formula, system, functional, remark, result
pristine ruthenium (0001) substrate, "surface Ru atom (bonded to H and 9 Ru, and to S of the adsorbate; 0.1 Å above the adsorbate-free surface's top heavy atom) beside reacted HexSH (split into C6H13S (on Ru) and H (on Ru)), surface coverage 0.99 nm⁻²", PBEsol ΔSCF on r2SCAN+rVV10 geometries, "its lab check passed, but had no case like this; other products may be lower", "core-level Ru 3d5/2 binding energy (from the Fermi level, calibrated to one measured line) 279.78 eV; core-level Ru 3d5/2 binding-energy shift (relative to the substrate's own line) -0.21 eV"
bare RuAl(110), "surface Ru atom (bonded to H, 6 Al and 4 Ru, and to C and Ga of the adsorbate; 0.2 Å above the adsorbate-free surface's top heavy atom) beside intact adsorbed GaEt3, coverage 1.00 per nm²", PBEsol ΔSCF on r2SCAN+rVV10 geometries, "its lab check passed, but had no case like this; partly dissociated, with a bond stretched by over 18%; its calibration, in a metal, may not carry over; at best metastable, as a reacted form is lower", "core-level Ru 3d5/2 binding energy (from the Fermi level, calibrated to one measured line) 278.81 eV"